## InGaZnO4 in the amorphous phase, O atom (neighbours Ga at 2.05 Å (which has 6 O), In at 2.11 Å (6 O), In at 2.15 Å (3 O), In at 2.25 Å (5 O); 2.14 Å from the defect) at an O vacancy (charge 0; the missing O was bonded to 3 In and 1 Ga; nearest metals In at 1.7 Å, In at 2.2 Å, Ga at 2.2 Å, In at 2.3 Å and Ga at 3.5 Å)
r2SCAN ΔSCF results
remark: not checked against measurements; a learned potential made the glass; it may ionize in a larger cell
O 1s binding energy relative to the average for oxygen in the defect-free film: -0.40 eV